DFT results

Task: estimate the r2SCAN meta-GGA result for Ti6Ru2ZnCd3 [I4mm].
Answer: compression modulus 133 GPa